Computed values

* BaSrRu2Ir2O12 (C2): BEEF-vdW (remark: doubtful: it includes the strain energy of another functional's geometry) energy of mixing from SrRuIrO6 and BaRuIrO6 in the P312 structure 4.301 meV/atom